fluorine substituting for oxygen in amorphous InGaZnO₄, former O site (originally Ga/Ga/Zn/In neighbors at 1.86/1.90/2.06/2.29 Å), E_F at CB edge, vs. 1/2 F₂ and 1/2 O₂ | DFT-r2SCAN (remark: a learned potential made the glass; not checked against measurements; one site in one model; the ion has left its site, so it's more like an interstitial near a neutral vacancy) | E_form, charge state -1 0.98 eV